{"formula": "iron nickel germanide FeNi₁₄Ge", "sg": "Amm2, no. 38", "xc": "r2SCAN + SOC", "orbital magnetic moment of iron with spins along the b axis [μB]": 0.055, "mL(Fe) with spins along the c direction [μB]": 0.052}
{"formula": "calcium silver iridium oxide Ca₂Ag₂IrO₆", "sg": "C2/m, no. 12", "xc": "r2SCAN + SOC", "orbital moment of Ir with magnetisation in the [0.69 0 1] direction [μB]": -0.025, "orbital moment of Ir with magnetisation in the [1 0 −0.53] direction [μB]": -0.007}
{"formula": "Sc2CoNiGa", "sg": "Imm2", "xc": "r2SCAN + SOC", "orbital moment of Co with magnetisation in the [0.12 1 0] direction [μB]": 0.027, "mL(Co) with spins along the c direction [μB]": 0.024}
{"formula": "ScFeIr", "sg": "Imma", "xc": "r2SCAN + SOC", "scandium orbital moment m_orb for S ∥ a [μB]": -0.017, "iridium orbital moment m_orb for S ∥ a [μB]": 0.033, "mL(Sc) with spins along the c direction [μB]": -0.041, "mL(Ir) with spins along the c direction [μB]": 0.043}
{"formula": "Cr-Mn-Pd-Ga compound CrMnPd₄Ga₂", "sg": "P4/mmm, no. 123", "xc": "r2SCAN + SOC", "mL(Cr) with spins along the c direction [μB]": -0.001, "mL(Mn) with spins along the c direction [μB]": 0.015, "chromium orbital moment m_orb for S ∥ a [μB]": -0.004, "manganese orbital moment m_orb for S ∥ a [μB]": 0.013}
{"formula": "Fe-Co-Ir compound Fe₁₄CoIr", "sg": "Cmmm, no. 65", "xc": "r2SCAN + SOC", "orbital magnetic moment of cobalt with spins along the b axis [μB]": 0.070, "orbital magnetic moment of iridium with spins along the b axis [μB]": 0.052, "mL(Co) with spins along the c direction [μB]": 0.071, "mL(Ir) with spins along the c direction [μB]": 0.053}
{"formula": "V2PTe2", "sg": "R-3m", "xc": "r2SCAN + SOC", "orbital moment of V with magnetisation in the [0.14 0.28 1] direction [μB]": -0.006}
{"formula": "monoclinic FePO₄·2H₂O", "xc": "r2SCAN + SOC", "orbital moment of Fe with magnetisation in the [1 0 −0.06] direction [μB]": 0.014, "orbital moment of Fe with magnetisation in the [1 0 0.93] direction [μB]": 0.013}